Computed values

ordered ScAs0.5Sb0.5 (P63/mmc), Sn(Sb) defect, site fraction 1/8 | BEEF-vdW | density of states N(E) averaged over approximately EF ± 0.4 eV 0.321 states/eV per atom